Cu2ZnPbO4 [C2/m] by r²SCAN => formation energy -0.94 eV/atom